Task: estimate the r2SCAN result for K2Mg2SbBi (P2_1/m, #11).
Answer: average volume per atom 32.7 Å^3/atom

Q: What does r2SCAN give for a sheet of NbPtSe2Te2?
A: The density of states N(E) averaged over approximately EF ± 0.2 eV is 0.566 states/eV per atom.

Q: What does MACE-MPA-0 (machine-learned potential) give for NbCrN (P4/nmm) (+0.5% uniaxial strain along [110])?
A: The ΔE vs. the undeformed cell is 0.365 meV atom⁻¹ and the uniaxial tensile stress (negative in compression) is 2.052 GPa.

Q: What does rev-vdW-DF2 give for SnSi3O6 (R3, #146)?
A: The average volume per atom is 13.1 Å^3/atom.

Q: What does PBEsol give for Pu2Pd2In (P4/mbm, #127) (remark: not the ground state)?
A: The magnetic moment per atom is 2.17 Bohr magnetons per atom.

Q: What does TASK give for C8H18N2Te4 (C2/m, #12) (P = 1 GPa)?
A: The reciprocal of the direction-averaged inverse hole effective mass is 2.831 m0.

Task: estimate the HSE06 result for FeSbO4 (I41md) (-2.4% biaxial strain in the (001) plane).
Answer: strain perpendicular to the (001) plane 1.813 %

Q: What does DD-r2SCANH give for C6H2Br2N2O (P212121)?
A: The computed energy gap is 4.23 eV.